beta-Sn (I41/amd), mu star: 0.09 | GGA-PBEsol | logarithmically averaged phonon energy ħω_log: 7.7 meV
Bi1 Pb3 (Pm-3m), mu star: 0.09 | GGA-PBEsol | logarithmically averaged phonon energy ħω_log: 4.8 meV